DFT results

According to DFT (r2SCAN), orthorhombic Na₄Cu₂Hg₂S₅ in No. 42 has a ρ_calc of 4.71 g/cm^3, an E_hull (compound itself excluded from the hull) of 68 meV atom⁻¹ and an E_coh of 2.85 eV per atom. At the DFT-PBE level, cubic Ti₄ON₃ in No. 221 shows a ρ_calc of 5.38 g/cm^3, an E_coh of 6.88 eV per atom and a density of states at the Fermi energy of 0.49 per eV per atom. According to DFT (r2SCAN), CaLa2ZrO6 in Ibca has a ρ_calc of 5.23 g/cm^3, an E_hull (compound itself excluded from the hull) of 78 meV atom⁻¹ and an E_coh of 6.85 eV per atom. At the r2SCAN+U level, monoclinic NiCoF₆ in No. 14 shows a ρ_calc of 4.28 g/cm^3 and an E_hull (compound itself excluded from the hull) of 13 meV atom⁻¹. In the lab, As2O3 (phase not stated) shows a density of 3.86 g/cm³ (printed as specific gravity). At the r2SCAN+D4 level, tetragonal arsenious oxide in No. 137 shows a ρ_calc of 4.13 g/cm^3 and an E_hull (compound itself excluded from the hull) of 88 meV atom⁻¹. As measured, Sc2Si2O7 (C2/m) has a density of 3.39 g/cm³. At the DFT (r2SCAN) level, thortveitite (Sc2Si2O7) in C2/m shows a ρ_calc of 3.39 g/cm^3, an E_hull (compound itself excluded from the hull) of -31 meV atom⁻¹ and an E_coh of 6.83 eV per atom. According to DFT (r2SCAN), tetragonal CsFe₂(PO₄)₂ in No. 82 has a ρ_calc of 2.87 g/cm^3, an E_coh of 5.18 eV per atom and a density of states at the Fermi energy of 0.77 per eV per atom. At the r2SCAN+rVV10 level, monoclinic Cs₄RaU₃O₁₂ in No. 8 (without spin polarization) shows a ρ_calc of 6.73 g/cm^3 and an E_coh of 5.84 eV per atom. Experimentally, CoSO4·H2O (C2/c) has a density of 3.08 g/cm³ (monoclinic, 298 K). At the DFT-PBE level, monoclinic CoSO₄·H₂O in No. 15 shows a ρ_calc of 3.11 g/cm^3, an E_hull (compound itself excluded from the hull) of -13 meV atom⁻¹ and an E_coh of 4.25 eV per atom. According to DFT (r2SCAN), cubic K₂RuOsO₆ in No. 225 has a ρ_calc of 6.59 g/cm^3, an E_coh of 4.73 eV per atom and a density of states at the Fermi energy of 0.29 per eV per atom. According to r2SCAN+U+rVV10, orthorhombic KFePO₄ in No. 31 has a ρ_calc of 2.98 g/cm^3. Measurements on ZnAl2Te4 (I-4) find a density of 4.95 g/cm³ (defect chalcopyrite (uncertain)). At the DFT (r2SCAN) level, defect chalcopyrite zinc aluminum telluride shows a ρ_calc of 4.81 g/cm^3, an E_hull (compound itself excluded from the hull) of -15 meV atom⁻¹ and an E_coh of 3.11 eV per atom. At the r2SCAN+rVV10 level, AgTcCl6 in P-1 shows a ρ_calc of 3.88 g/cm^3, an E_hull (compound itself excluded from the hull) of -1 meV atom⁻¹, an E_coh of 3.07 eV per atom and a density of states at the Fermi energy of 0.48 per eV per atom. According to rev-vdW-DF2, monoclinic (H₃O)Cl₃ in No. 8 has a ρ_calc of 1.82 g/cm^3 and an E_hull (compound itself excluded from the hull) of 13 meV atom⁻¹. At the DFT (r2SCAN) level, tetragonal NaAg₂LuF₈ in No. 97 shows a ρ_calc of 5.91 g/cm^3, an E_hull (compound itself excluded from the hull) of 1 meV atom⁻¹ and an E_coh of 4.15 eV per atom. According to r2SCAN+rVV10, tetragonal AgZn₂InTe₄ in No. 82 has a ρ_calc of 5.86 g/cm^3, an E_hull (compound itself excluded from the hull) of 7 meV atom⁻¹ and an E_coh of 2.82 eV per atom.